DFT (r2SCAN) gives Ni₂Ga₃ (P3̄m1, #164) a mean Ni on-site force constant of 139 N/m and a mean Ga on-site force constant of 129 N/m.
DFT (r2SCAN) predicts that calcium ferrite-type MgAl₂O₄ (Pnma, #62) has a mean Mg on-site force constant of 132 N/m, a mean Al on-site force constant of 352 N/m and a mean O on-site force constant of 274 N/m.